First-principles data

At the HSE06 on r2SCAN geometries level, an In atom (bonded to 5 O at 2.01 to 2.25 Å) in amorphous oxide with a metal composition of In:Ga:Zn = 4:1:1 (melt-quench model no. 1, without defects) (remark: such values missed their lab check, which had only other elements; a learned potential made the glass; the sign means little, as η is near 1) shows a C_Q(¹¹⁵In) of -349 MHz.

At the PBE0-D3(BJ) level, the gas-phase reaction GaH2Et → GaH3 + C2H4 shows an imaginary frequency of the transition state (absolute value) of 789 cm^-1, a C···H separation in the TS structure for the bond undergoing scission of 1.701 angstrom, a Ga···C separation in the TS structure for the bond undergoing scission of 2.159 angstrom and a r‡(Ga···H), forming of 1.658 angstrom.

At the DD-PBE0 on HSE06 geometries level, a vacancy of O next to a vacancy of Si in α-quartz SiO2 (P3221) (charge -1, spin 1/2, about C1 symmetry) shows a sum of O atomic spin populations of 0.99 electrons and a sum of Si atomic spin populations of 0.01 electrons.

At the DFT (r2SCAN) level, interstitial N in GeSi3 (P-4m2, no. 115) (ordered alloy) (remark: may be far off, from a poor partition) shows a Bader charge of the N atom in charge state +1 of -2.41 e, a Bader charge of the N atom in charge state 0 of -2.41 e and a Bader charge of the N atom in charge state -1 of -2.20 e.